Calculated properties

Formula  Space group  System  Method  Remark  Result
α-quartz SiO2  P3221  Os on Si's site, net spin 2 μB at charge -2 and 3 μB at charge -3  DD-r2SCAN  an unsure charge correction  charge-state transition level (2-/3-) referenced to the VBM 8.75 eV; charge-state transition level (2-/3-) under the CBM 1.83 eV
alpha-quartz germanium dioxide  P3₁21, trigonal  point defect N_O, charge +1, spin 1, about C1 symmetry, nucleus: Ge with 3 O at 1.71 to 1.72 Å and 1 N at 1.95 Å, 1.95 Å from the atom with the most spin  PBEsol on HSE06 geometries  a lower, rearranged state exists; the isotropic part lacks core polarization  a_iso(⁷³Ge) 8.00 MHz; ⁷³Ge anisotropic hf coupling A_aniso (A∥ = A_iso + 2A_aniso) 0.23 MHz
H-covered Si(001)-(2×1) having one Sb atom as the nearest non-bonded neighbour of the reaction site among equivalent top-layer sites  -  reaction H* + H* → H2(g) (recombinative desorption) at neighbouring atoms of two dimers in one row (Si-H and Si-H), no H on Sb, 2.36 nm² surface cell  rev-vdW-DF2//r2SCAN+rVV10  r2SCAN+rVV10 missed its lab check on barriers  barrier height 2.09 eV; barrier for the back reaction of the adsorbed products -0.07 eV; overall kinetic barrier for reaction and desorption (largest cumulative climb between any state and a later one) 2.24 eV
gas-phase ion-pair formation e⁻ + ZrCp(NH2)2 → ZrCp(NH2)⁺ + NH2⁻ + e⁻  -  -  ωB97M-V//ωB97X-D3(BJ)  not checked against measurements  thermochemical threshold Eth(0 K) 9.34 eV
θ-alumina  -  point defect V_O, charge -1, spin 1/2, on the O site with 3 Al at a mean 1.79 Å, about Cs symmetry, nucleus: Al with 3 O at 1.81 to 1.88 Å and 1 Al at 2.46 Å, 3.04 Å from the atom with the most spin, mean of 2 alike  HSE06  -  quadrupole coupling constant CQ(²⁷Al) -13.0 MHz; η_EFG 0.53; ∫(ρ↑ − ρ↓) dV over the atom's Voronoi cell 0.189 electrons; s-orbital spin population in the atom's PAW sphere 0.018 electrons; PAW-sphere p spin population of the atom 0.044 electrons; d-projected spin magnetization within the atom's PAW sphere 0.020 electrons
atomic O on the Si-terminated TaSi2(10-12) surface  -  1.0 O atoms/nm², most stable site  rev-vdW-DF2  this method missed its lab check on pure metals  energy of adsorption per O atom from H₂O gas with release of H₂ gas (negative for an exothermic process) -1.56 eV
reaction of the OH⁻ anion with Hf(OH)₃–OHf(OH)₃ (model compound for HfO₂) that cleaves the Hf–O linkage in water  -  1 further explicit water, etchant at 1 mol/L, hydrolysis  ωB97M-V/SMD//B3LYP-D4  this method missed its lab check; the metal has fewer neighbors than in many solids, so may react far more easily than its film; the metal may hold too few waters; with so few waters the separated reactants lie too high, so the etchant seems too reactive; ωB97M-V's barriers on metals are below measured ones; forms with a further bridge, which can be much lower, were left out  gas-phase electronic energy component of the Gibbs free energy of activation at 25 °C 41.5 kJ/mol; continuum solvation contribution to ΔG‡ at 25 °C 16.6 kJ/mol; zero-point energy contribution to the Gibbs free energy of activation at 25 °C -1.2 kJ/mol; thermal contribution to the activation enthalpy (excluding zero-point energy) at 25 °C -3.0 kJ/mol; −TΔS‡ at 25 °C 5.5 kJ/mol
orthorhombic Hf0.5Zr0.5O2(100) on amorphous SiO2  -  O vacancy (charge -2; 5.7 Å into the orthorhombic Hf0.5Zr0.5O2 from the interface; nearest its centre are Zr at 1.7 Å, Hf at 1.9 Å and Hf at 2.1 Å) in a stack  PBEsol on HSE06 geometries  atoms' shifts narrowly missed their lab check; one small model of the interface; the alloy is an ordered stand-in  initial-state Zr 3d BE with the defect minus that without it, for one atom 1.7 Å from the defect center -1.08 eV; initial-state Hf 4f BE with the defect minus that without it, for one atom 1.9 Å from the defect center -0.40 eV; initial-state Hf 4f BE with the defect minus that without it, for one atom 2.1 Å from the defect center -0.57 eV; defect-induced O 1s XPS binding energy shift in the initial-state approximation for the one atom of the lower-valued of 2 types located 2.4 Å from the center of the defect -0.12 eV; defect-induced initial-state O 1s binding-energy shift for one atom 2.4 Å from the defect center (higher-valued of 2 site types at that distance) 0.32 eV; initial-state O 1s BE with the defect minus that without it, for one atom 2.7 Å from the defect center -0.10 eV
gaseous BH2(NHtBu)  -  name: (tert-butylamino)borane  r2SCAN-D4//ωB97X-D3(BJ)  this method's mean absolute error is over its lab check's limit  ionisation energy (vertical) 9.61 eV
gas-phase reaction H2O + SiH(NH2)3 → H2 + Si(OH)(NH2)3  -  second reactant: a molecular model of a hydride on nitride; surface modeled: silicon nitride  ωB97X-D3(BJ)  -  S(products) − S(reactants) at 298 K and 1 bar -28.8 J/(mol K); zero-point energy difference (products minus reactants) -12.8 kJ/mol
displacement of H₂O from [Cr(H₂O)₆]³⁺ by C₃H₄N₂ to form [Cr(C₃H₄N₂)(H₂O)₅]³⁺ in aqueous solution  -  ligand, in any protonation state: pyrazole  r2SCAN-D4/SMD//B3LYP-D4 with no outer waters  the same calculation in ωB97M-V/SMD missed its lab check; the method's mean absolute error on like measurements is 8.8 log units  log10 of the complex formation constant at 25 °C 4.2
reaction of OH⁻ with GeH₂(GeH₃)-H (a germanium cluster model) in water that breaks the Ge–H bond  -  3 more waters included explicitly, 1 mol dm⁻³ etchant, proceeds directly with no adduct  ωB97M-V/SMD//B3LYP-D4  this method missed its lab check; rough, as its top isn't a saddle; ωB97M-V's barriers for Ge and SiGe are far above those from measured etch rates  overall free-energy barrier ΔG‡ (25 °C, largest climb from the reactants or any earlier minimum) 124.3 kJ/mol; log10(k_Eyring/s⁻¹) per bond at 25 °C with 1 mol/L etchant -9.0; log k2 (Eyring, per bond, k2 in M⁻¹ s⁻¹, 25 °C, infinite dilution) -9.0
gas-phase dissociative ionization e⁻ + SiMe3Br → SiMe2Br + CH3⁺ + 2 e⁻  -  -  B2GP-PLYP-D3(BJ)//ωB97X-D3(BJ)  not checked against measurements  thermochemical threshold Eth(0 K) 13.60 eV
hydroxylated monoclinic ZrO2(-111), with 4.5 bridging OH per nm²  -  reaction O-H* + HfCl4 → O-HfCl3* + HCl at a full inhibitor layer of bis(dimethylamino)dimethylsilane (bound by SiMe2(NMe2)2 + H* → SiC4H12N* + C2H7N; 2.3 per nm²), 1.33 nm² cell, gas at 10 Pa  transition-state theory on ωB97M-V//r2SCAN+rVV10  not checked against measurements; a higher saddle may lie on the way; from a constrained structure, not a true saddle; the reference layer relaxed to a lower form; the true top may be higher; with estimated vibrations  Arrhenius activation energy Ea with the adsorbed state as initial state, T = 250 °C 2.63 eV; log10[k(250 °C)/s⁻¹] for the adsorbed precursor state reacting -13.0; log10 of the probability of reaction per gas-surface collision at 250 °C -26.6
wurtzite aluminum nitride  P6₃mc, hexagonal  Nᵢ–Nᵢ complex, charge-state-specific ground-state geometry  DD-r2SCAN  not checked against measurements  defect relaxation volume for q = 0 17.7 Å3; formation energy sensitivity to equibiaxial tensile strain in the (001) plane for the defect with charge 0, ∂E_form/∂ε -348 meV/%; rate of change of the formation energy with uniaxial-stress tensile strain along [100], q = 0, lowest value over orientations -175 meV/%; strain derivative of the defect formation energy for uniaxial stress along [100] (tensile strain positive), charge state 0, maximum over defect orientations -21 meV/%
HCN adsorbate on NiSi₂(111), Si-terminated  -  -  rev-vdW-DF2  -  adsorption zero-point energy difference, adsorbed minus free state 0.07 eV; adsorbate net charge from Bader charge analysis -1.26 e; work-function difference between the surface with and without the adsorbate, one adsorbate per 1.15 nm² 0.03 eV; ω_max of the adsorbate (harmonic) 2917 cm-1
a-InZnO (In:Zn = 1:2)  -  O atom (bonded to 2 In and 2 Zn at 2.01 to 2.13 Å), defect-free quenched configuration #1  HSE06 on r2SCAN geometries  such values missed their lab check; a learned potential made the glass  electric quadrupole coupling constant C_Q of the O-17 nucleus -3.65 MHz
cubic MgO (100) slab model (rock salt, Fm-3m, 8 cation layers, no substrate)  -  2 by 2 cell, top and bottom faces each with 2 × (O removed, NH put in its place) per 35 Å² cell  r2SCAN on r2SCAN+rVV10 geometries  not checked against measurements; sensitive to the arrangement of H  absolute vacuum-level difference between the two surfaces 0.00 eV
the gas-phase reaction WOI → WI + O  -  -  r2SCAN-D4//PBE0-D3(BJ)  not checked against measurements  reaction enthalpy at 298 K 725.6 kJ/mol
cobalt disilicide (CoSi₂)  Fm3̄m, cubic  self-supporting film (orientation (110), thickness 0.75 nm), slab of 4 atomic layers, ordered F adlayer (5 atoms/nm²) on the top surface  RPBE on rescaled r2SCAN geometries  -  DOS(EF) normalised by the number of atoms in the conductor 0.502 states/(eV atom)
amorphous Si3N4 with 4.3 NH2 and 4.3 NH per nm²  -  reaction [C2H3O2]* + Mo(MeCp)(CO)2(NO) → [C2H3O2]Mo(MeCp)(CO)(NO)* + CO (Mo(MeCp)(CO)2(NO) = dicarbonyl(methylcyclopentadienyl)(nitrosyl)molybdenum) at a full inhibitor layer of acetic acid (bound by AcOH + NH2* → C2H3O2* + NH3; 4.3 per nm²), less one molecule per cell,, 1.16 nm² cell  ωB97M-V//r2SCAN+rVV10  not checked against measurements; its edge-sharing tetrahedra may be unusually reactive; one patch of a glass that a learned potential made; the slab has a lower form  apparent activation energy relative to the separated reactants 0.64 eV; surface reaction barrier starting from the adsorbed state 1.61 eV; reaction energy to the adsorbed products, relative to the separated reactants 0.06 eV; net reaction energy with reactants and products at infinite separation 0.35 eV
SOCl2 adsorbed on fluorinated monoclinic HfO2(-111), with 18.3 F per nm²  -  coverage 0.76 per nm², intact  ωB97M-V//r2SCAN+rVV10  not checked against measurements; the surface is metastable, as it has a lower form; a bond of the surface opens  ΔE_ads (negative means binding) -0.88 eV
interstitial H near the interface of GeO2 on Ge(001)  -  0.8 Å into the amorphous GeO2 from interface 1, bonded to 1 O at charge +1, bonded to 1 O at charge -1  r2SCAN  one site in one model; includes a wider rearrangement of the stack; the H stays a proton, with its electrons on the stack's own atoms; the same calculation in HSE06 missed its lab check  effective correlation energy U_eff at charge state 0 -0.34 eV
fluorine substituting for oxygen in amorphous indium gallium zinc oxide (In:Ga:Zn = 5:1:3)  -  O position, pre-defect bond distances (Å): 1.99 (Zn), 2.08 (In), 2.12 (Zn), 2.19 (In), EC − EF = 0, ref. ½F₂ and ½O₂  HISS  a learned potential made the glass; not checked against measurements; one site in one model; may include the glass's own relaxation  defect formation energy E^f[X^q] for q = +1 -0.64 eV; defect formation energy E^f[X^q] for q = -1 0.57 eV
step Ni(CH₃N(CH₂)CH₂CH₂N(CH₃)CH₃)Cl₂* → NiCl₂* + CH₃N(CH₂)CH₂CH₂N(CH₃)CH₃* on the Ni/Si-terminated NiSi(111) surface  -  -  harmonic transition-state theory on RPBE//rev-vdW-DF2  the barrier may be far too high, as the path may not begin at the reactant's lowest pose; no saddle, as the path falls straight to the products  log10(k1/s⁻¹), forward step, T = 200 °C 8.9; log10(k1/s⁻¹), forward step, T = 300 °C 9.5; log10(k1/s⁻¹), forward step, T = 400 °C 9.9; base-10 logarithm of the per-site reverse rate constant in s⁻¹ at 300 °C and unit coverages 9.3
H-adsorbed Ni(100) (θ = 16.7 H/nm², initially adsorbate-free surface)  -  removal of one surface atom as Ni(g), surface area of 0.96 nm² per cell  RPBE//r2SCAN+rVV10  not checked against measurements; an upper bound; its electronic state is in doubt  ΔE_removal at the most favorable site found, with any ligands drawn from the surface 4.70 eV
monoclinic HfO₂(010) slab contacted on both sides by TiN(001)  -  O vacancy (2.0 Å into the monoclinic HfO2(010) from the electrode's outer plane; nearest its centre are Hf at 1.7 Å, Hf at 1.8 Å and O at 2.0 Å) in a stack  PBEsol on r2SCAN geometries  atoms' shifts narrowly missed their lab check; one small model of the interface; the stack has a lower, rebuilt form  initial-state Hf 4f BE with the defect minus that without it, for one atom 1.7 Å from the defect center 0.23 eV; initial-state Hf 4f BE with the defect minus that without it, for one atom 1.8 Å from the defect center 0.06 eV; initial-state O 1s BE with the defect minus that without it, for one atom 2.0 Å from the defect center 0.99 eV; initial-state Ti 2p BE with the defect minus that without it, for one atom 2.1 Å from the defect center -0.43 eV; initial-state O 1s BE with the defect minus that without it, for one atom 2.5 Å from the defect center -0.11 eV; initial-state O 1s BE with the defect minus that without it, for one atom 2.6 Å from the defect center 0.18 eV
reactant complex of the gas-phase protolysis Ir(acac)(cod) + HCl → Ir(cod)Cl + Hacac  -  singlet; Hacac: acetylacetone (enol), acac: acetylacetonate, cod: 1,5-cyclooctadiene  PBE0-D3(BJ)//ωB97X-D3(BJ)  not checked against measurements  298 K enthalpy referenced to the isolated reactants -40.7 kJ/mol
indium gallium zinc oxide (ZnInGaO₄)  R3m, rhombohedral  point defect B_Ga, direction-averaged, ordered cell, neutral charge state, n_def = 1×10^20 cm^-3  r2SCAN + T-matrix and Boltzmann transport  this method missed its lab check; the real, disordered material conducts heat much less well  phonon thermal conductivity at 300 K with mean free paths limited to 20 nm by boundary scattering 4.80 W m-1 K-1; phonon thermal conductivity at 300 K with mean free paths limited to 100 nm by boundary scattering 8.21 W m-1 K-1; phonon thermal conductivity at 300 K with mean free paths limited to 1000 nm by boundary scattering 14.1 W m-1 K-1
the gas-phase dissociation Ru(allyl)(cod)⁺ → Ru(cod)⁺ + allyl  -  cod: 1,5-cyclooctadiene  ωB97M-V//ωB97X-D3(BJ)  not checked against measurements  D(0 K) 2.69 eV
ZrO₂:Ca (Pca2₁, 3.12% cation-site substitution, 1.56% of O sites vacant for charge balance)  -  unstressed, one Zr₃₁CaO₆₃ SQS, +P to −P along the lowest unconstrained path located, 32 f.u. switched  r2SCAN+rVV10  not checked against measurements  polarization switching barrier 26.0 meV per formula unit
zinc-blende GaP  F-43m  B on P's site  DD-RSH-CAM  -  shortest B–Ga bond length, q = 0 2.07 angstrom; displacement of B from the lattice site in charge state 0 0.09 angstrom; shortest B–Ga bond length, q = -1 2.08 angstrom; displacement of B from the lattice site in charge state -1 0.04 angstrom; shortest B–Ga bond length, q = -2 2.07 angstrom; displacement of B from the lattice site in charge state -2 0.03 angstrom